Task: estimate the DFT-HSE06 result for C on the Hf site in zircon-type HfSiO4.
Answer: distance from the C atom to its nearest neighbour, O (charge +4) 1.27 Å, displacement of the C atom from the lattice site (charge +4) 1.49 Å, distance from the C atom to its nearest neighbour, O (charge +2) 1.27 Å, displacement of the C atom from the lattice site (charge +2) 1.46 Å, distance from the C atom to its nearest neighbour, O (charge +1) 1.27 Å and displacement of the C atom from the lattice site (charge +1) 1.46 Å

Q: What does PBEsol on rescaled r²SCAN geometries give for an added hydrogen atom in amorphous Ta75Si25 (1 cell, minimum-energy site, neighbor distances d(Ta) = 1.96, 1.97, 1.98, 2.09 Å, excl. ZPE) (remark: the same calculation in r2SCAN missed its lab check on diffusion barriers; a learned potential made the glass)?
A: The solution energy at the most stable site (per atom, from H2 gas) is -0.64 eV.

Q: What does r²SCAN+rVV10 give for the reaction F(g) → F(surface) on HfN(100) + 7.4 F/nm² (adsorbed on the bare surface) (surface unit cell of 0.81 nm²) (remark: not checked against measurements; r2SCAN+rVV10's magnetism here may be an artefact)?
A: The mean reaction energy (from zero up to this coverage) is -6.21 eV.

Q: What does r²SCAN+rVV10 give for Ta(NMe2)5 adsorbed on bare hexagonal La2O3(0001) (molecular adsorbate, areal density 0.83 nm⁻²)?
A: The largest change in C-H bond length on adsorption is 0.012 Å.

Task: estimate the PBEsol on HSE06 geometries result for Ti on the B site in BN (No. 216) (charge 0, spin 1/2, about D2d symmetry, nucleus: Ti with 4 N at 1.85 Å, part of the defect and with the most spin) (remark: transition-metal guests' couplings missed their lab check; the orbital term is left out, and may be large).
Answer: axial ⁴⁷Ti hyperfine coupling b (A∥ = a + 2b) 14.2 MHz

Q: What does r²SCAN+rVV10 give for the reaction Y-O + H2 → Y-H + H-O of one molecule with one Y-O bond in glassy Y2O3 (reacting bond 2.28 Å, picked for a low product, attacked Y CN(O) = 6, leaving O CN(Y) = 4, angles to the bond 89°/100°/134°) (remark: not checked against measurements; a learned potential made the glass; the search is unsure in glasses with a metal)?
A: The energy of the molecule beside the bond before it reacts (relative to the free gas and the empty glass) is 0.24 eV.

Task: estimate the DFT-r2SCAN result for P substituting for Sc at the Al3Sc(111)/Ta-terminated WC-type TaN(0001) coincidence interface (areal solute density 1/0.87 nm⁻², commensurate 1:4 surface cells, θ = 0°, ε(TaN) = -1.6%, -1.6%) (remark: not checked against measurements; an idealized interface, with no sites tried inside the TaN; the host has moments that may be an artifact; the conductor would break within itself first).
Answer: free-surface segregation energy from a substitutional site in bulk Al3Sc (negative if bound) (solute on the TaN fracture surface) -2.92 eV

Task: estimate the ωB97X-D3(BJ) result for the activated complex through which Sn(CH3)2Cl2 and Al(CH3)3 exchange ligands in the gas phase to form Sn(CH3)3Cl and Al(CH3)2Cl (singlet-state reaction).
Answer: magnitude of the imaginary frequency 110 cm-1 and total Hirshfeld charge on the first reactant's atoms 0.17 e

Q: What does DFT-r2SCAN give for Cl trapped at a vacancy of Ta in TaSi2 (P6222) (remark: not checked against measurements)?
A: The log10 of the vacancies per host atom needed to trap half of the Cl (100 °C) is -57.1, the log10 of the vacancies per host atom needed to trap half of the Cl (400 °C) is -31.9 and the log10 of the vacancies per host atom needed to trap half of the Cl (800 °C) is -20.2.

Q: What does r²SCAN with HSE06 band edges give for C on the Sr site in Aurivillius-phase SrBi2Ta2O9 (No. 36) (μ_i = μ_i(pure element) for every species) (remark: not checked against measurements)?
A: The formation energy with Fermi level in mid gap is 6.17 eV and the most stable charge with Fermi level in mid gap is 2 e.

Task: estimate the r²SCAN on r²SCAN+rVV10 geometries result for a surface Co atom (bonded to 9 Co, and to Cl and Sn of the adsorbate; 0.1 Å above the adsorbate-free surface's top heavy atom) beside reacted SnCl4 (split into Sn (on Co) and 4 × Cl (on Co)) on clean Co(0001) (θ = 1.19 nm⁻²) (remark: other products may be lower).
Answer: Bader charge of Co (ground state) 0.07 e, Bader charge of Co (with the core hole, counting its charge) -0.03 e, local spin moment of Co (ground state) 1.81 μB and local spin moment of Co (with the core hole) 0.45 μB

Task: estimate the CCSD(T)//ωB97X-D3(BJ) result for the homogeneous gas reaction in which RhF6 and TiCl4 swap ligands to yield RhClF5 and TiCl3F (remark: not checked against measurements).
Answer: reaction enthalpy at 298 K -59.8 kJ/mol

Q: What does DFT-r2SCAN give for an In atom (bonded to 5 O; 3.78 Å from the defect) at an O vacancy holding one H (charge -1; as H on metal; the missing O was bonded to 2 In and 2 Zn; nearest metals Zn at 2.0 Å, In at 2.0 Å, Zn at 2.2 Å, In at 2.4 Å and Zn at 3.1 Å) in amorphous multicomponent oxide with In, Ga and Zn cations in a mole ratio of 5:1:6 (remark: not checked against measurements; a learned potential made the glass; it may ionize in a larger cell; metals trap two of the electrons, and in HSE06 such forms are almost never as stable as charge +1; without the cell's charged background, about 0.2 eV higher per unit of positive charge; with the core hole its sign may differ)?
A: The initial-state In 1s binding-energy shift (relative to its element's mean in the defect-free film) is -0.29 eV and the initial-state In 1s binding-energy shift (relative to the same atom without the defect) is 0.02 eV.

Task: estimate the r²SCAN+rVV10 result for the ligand transfer F* + Zn(C2H5)2 → C2H5* + ZnF(C2H5), which hands C2H5 to a top Li atom (originally bonded to 5 F) on LiF(100) facet (surface unit cell of 1.18 nm²).
Answer: zero-point correction to the adsorption energy before reaction 0 eV and zero-point correction to the reaction energy (from the separated reactants to the separated products) -0.04 eV

Q: What does DFT-r2SCAN give for a Ga atom (bonded to 5 O; 3.56 Å from the defect) at interstitial H (charge +1; as a hydroxyl; nearest metals Ga at 2.3 Å, Ga at 2.4 Å, In at 2.8 Å, Ga at 3.0 Å and Ga at 3.0 Å) in a-In-Ga-O (cation ratio In:Ga = 1:2) (remark: not checked against measurements; a learned potential made the glass; without the cell's charged background, about 0.2 eV higher per unit of positive charge; with the core hole its sign may differ)?
A: The initial-state Ga 1s binding-energy shift (relative to its element's mean in the defect-free film) is 0.26 eV and the initial-state Ga 1s binding-energy shift (relative to the same atom without the defect) is 0.07 eV.

Q: What does RPBE ΔSCF on r²SCAN+rVV10 geometries give for a surface Ta atom (bonded to 5 N, and to C of the adsorbate; 0.6 Å below the adsorbate-free surface's top heavy atom) beside intact adsorbed Pt(MeCp)Me3 on clean, distorted cubic TaN(100) surface (θ = 0.65 nm⁻²) (remark: its lab check passed, but had no case like this; the thin slab distorts; the surface is metastable, as it has a lower form; partly dissociated, with a bond stretched by over 18%; the slab is probably too thin, so it may be 0.4 eV off)?
A: The core-level Ta 4f7/2 binding-energy shift (relative to the substrate's own line) is -0.10 eV.

Q: What does binary-encounter-Bethe (BEB) theory on G0W0 levels//ωB97X-D3(BJ) give for gaseous Ba(OH)2 (name: dihydroxobarium) (remark: not checked against measurements; too low, as an outer core shell is left out)?
A: The electron energy at the peak of the ionization cross section is 70 eV.

Task: estimate the RPBE result for Al at the Σ11 (113)[1-10] symmetric tilt grain boundary in fcc Au (one solute atom per 0.71 nm²) (remark: only its sign in r2SCAN was checked against measurements; a lower, rearranged form isn't counted).
Answer: Rice-Wang change in the work of separation per solute atom (negative if embrittling) (solute at its most stable site on either fracture surface) -0.11 eV

Q: What does DFT-HSE06 give for vanadium on the Si site complexed with a F interstitial defect in 4H-SiC (4H polytype, charge -2, spin 1, on the hexagonal site of Si, about Cs symmetry, nucleus: C with 3 Si at 1.83 to 1.84 Å and 1 V at 2.03 Å, 2.03 Å from the atom with the most spin)?
A: The isotropic ¹³C hyperfine coupling a is -11.5 MHz, the axial ¹³C hyperfine coupling b (A∥ = a + 2b) is 1.01 MHz, the net spin on the atom (in its Voronoi cell) is 0.013 electrons, the net s spin on the atom (in its PAW sphere) is -0.004 electrons and the net p spin on the atom (in its PAW sphere) is -0.014 electrons.

Q: What does DFT-r2SCAN give for Os migration by the interstitial mechanism in W2C (P-31m)?
A: The Bader charge of Os (at the transition state) is -0.49 e, the magnetic moment of Os (at the transition state) is 0 μB, the relaxation volume (at the transition state) is 16.0 Å³, the shortest Os-C distance (at the transition state) is 2.23 Å and the shortest Os-W distance (at the transition state) is 2.36 Å.

Q: What does optB88-vdW//rev-vdW-DF2 give for the conversion of one adsorbed N2H4 to 2 adsorbed NH2 species on the ruthenium (0001) surface precovered by PF3 at an areal density of 2.9 per nm² (1.02 nm² surface supercell) (remark: not checked against measurements)?
A: The reaction energy (each species adsorbed separately) is -1.51 eV.

Task: estimate the r²SCAN+rVV10 result for initially clean β-Si3N4(10-10) with 4.5 N/nm² replaced by Br (3 Br per N) (surface unit cell of 1.32 nm²) (remark: a rebuilt layer, which a real surface needn't reach; from a provisional projection).
Answer: mean ICOHP of the intact back bonds to N before the modification (surface Si bonded to 1 Br of the added atoms) -9.62 eV and mean ICOHP of the intact back bonds to N after the modification (surface Si bonded to 1 Br of the added atoms) -7.98 eV

Q: What does DFT-r2SCAN give for nickel interstitial in amorphous Hf2Si2O5N2 (charge state +2, ground-state site in each structural model, averaged over models) (remark: this method missed its lab check; a learned potential made the glass)?
A: The distance from Ni to its nearest atom is 2.00 Å.

Task: estimate the PBEsol ΔSCF on r²SCAN+rVV10 geometries result for an N atom (in C8H20N2Si; bonded to H, C and Si, and to Ir of the surface) of reacted SiH2(NHtBu)2 (split into C8H20N2Si (on Ir) and 2 × H (on Ir)) on bare Ir(111) (coverage 0.63 per nm²) (remark: its lab check passed, but had no case like this; other products may be lower).
Answer: core-level N 1s binding energy (from the Fermi level, calibrated to one measured line) 398.52 eV

Q: What does r²SCAN+rVV10 give for the reaction Sc(CH3COO)* + CH3COOH(g) → Sc(CH3COO)2* + H* (on O) at a top Sc atom (originally bonded to 5 O) on clean Sc2O3(111) surface of the bixbyite phase (surface unit cell of 1.67 nm²) (remark: not checked against measurements; a state may be metastable)?
A: The reaction energy of the ligand's uptake is -2.18 eV.

Task: estimate the r²SCAN+rVV10//rev-vdW-DF2 result for CH3CH2I* → CH3CHI* + H* on Rh(111) precovered with 9.9 F/nm² (1.01 nm² surface supercell) (remark: the same calculation in rev-vdW-DF2 missed its lab check on clean surfaces' barriers; any barrier to entering the layer is left out; the slab's lower magnetic state isn't used).
Answer: energy of the transition state relative to the gas-phase reactant -1.08 eV

Task: estimate the DFT-PBEsol result for a 3-atom Au cluster on bare RuAl(110) (unreacted with the surface) (remark: the same calculation in r2SCAN+rVV10 missed its lab check).
Answer: energy of the heaped or upright form less the flat-lying form 0.97 eV

Task: estimate the rev-vdW-DF2 on r²SCAN+rVV10 geometries result for the reaction La-O + HF → La-F + H-O of one molecule with one La-O bond in glassy La2Hf2O7 (at one 2.28 Å bond selected for low product energy, attacked La coordinated by 7 O, leaving O by 3 La, La–O–La angles of 91° and 147° to the breaking bond) (remark: the same calculation in r2SCAN+rVV10 missed its lab check on reaction energies; a learned potential made the glass; other bonds change too; the search is unsure in glasses with a metal; the molecule falls apart with no barrier).
Answer: reaction energy (from the free gas and the empty glass, negative if favourable) -1.93 eV

Task: estimate the HSE06 on r²SCAN+rVV10 geometries result for layered hexagonal (held flat) AlN with Mg on 12.5% of the cation sites and Hf on 12.5% of the cation sites, with the dopants filling adjacent basal planes in turn (fully relaxed Al36Mg6Hf6N48 supercell) (remark: not checked against measurements).
Answer: energy relative to the wurtzite phase 154.6 meV per formula unit

Q: What does rev-vdW-DF2 give for the bond scission step Si(CH3)(OC(CH3)(CHC(CH3)(O)))(a) → SiOC(CH3)(CHC(CH3)(O))(a) + CH3(a) on the Pt(111) facet (remark: the barrier may be too low, as DFT didn't follow the whole path)?
A: The C-Si distance in the transition state (breaking bond) is 2.37 Å, the magnitude of the transition state's imaginary frequency (rigid slab) is 51 cm-1, the net Bader charge on the adsorbate in the transition state is 1.16 e and the zero-point correction to the forward barrier is -0.05 eV.

Task: estimate the RPBE result for a 5-atom zinc cluster supported on bare β-Mo2N(001) (lowest-energy structure found, unreacted with the surface) (remark: the same calculation in r2SCAN+rVV10 missed its lab check).
Answer: binding energy per atom against isolated adatoms (positive if bound) 0.14 eV, energy to detach one atom as an isolated adatom 0.35 eV, energy per atom relative to the bulk metal -0.23 eV, binding energy per atom against free atoms (positive if bound) 0.97 eV and energy to split into adsorbed clusters of 3 and 2 atoms 1.08 eV

Q: What does PBE0-D3(BJ)//ωB97X-D3(BJ) give for the reactant complex of the gas-phase oxidative addition Pt(CH3)2 + HBr → PtH(CH3)2Br (singlet) (remark: not checked against measurements)?
A: The enthalpy at 298 K relative to the separated reactants is -41.0 kJ/mol.